DFT results

The (1 0 -1) facet of ZnCu2GeTe3S [Cm, no. 8] was studied in DFT-r2SCAN, where its γ_surf equals 0.39 J/m².
The (0 0 1) facet of Y3O4Br [Cmcm, no. 63] was studied in DFT-r2SCAN (remark: may be polar), where its γ_surf equals 1.22 J/m².
The (0 1 1) facet of K3BiO4 (potassium bismuth oxide) [P-1, no. 2] was studied in DFT-r2SCAN, where its γ_surf equals 0.37 J/m².
The (01-15) facet of PbBa2B6O12 [R-3, no. 148] was studied in DFT-r2SCAN, where its γ_surf equals 0.28 J/m².
The (1 3 1) facet of SrGa2Te4 (strontium gallium telluride) [Cccm, no. 66] was studied in DFT-r2SCAN, where its γ_surf equals 0.30 J/m².
The (1 2 3) facet of intermetallic Mg8PdPt2 [Immm, no. 71] was studied in DFT-r2SCAN, where its γ_surf equals 0.99 J/m².
The (0 1 0) facet of PdTe4 (palladium telluride) [Pmna, no. 53] was studied in r2SCAN+rVV10, where its γ_surf equals 0.23 J/m².
Within DFT-r2SCAN, the (2 0 1) facet of Ti6Ga2C (titanium gallium carbide) [P4/mmm, no. 123] is found to have a γ_surf of 2.10 J/m².
The (2 -1 0) facet of Al8Cu4Ag4OTe15 [P1, no. 1] was studied in DFT-r2SCAN, where its γ_surf equals 0.32 J/m².
The (2 1 3) facet of intermetallic BaAgInSn2 [I4mm, no. 107] was studied in r2SCAN+rVV10, where its γ_surf equals 0.77 J/m².
The (1 1 0) facet of intermetallic SrAuGa [P213, no. 198] was studied in r2SCAN+rVV10, where its γ_surf equals 0.99 J/m².
Within DFT-PBEsol, the (100) surface of SrBiVO5 [P-1] is found to have a γ_surf of 0.49 J/m².